Computed values

tetragonal HgZn2BeTe4 (space group P-4m2, no. 115)
functional: r2SCAN+rVV10
K0: 52 GPa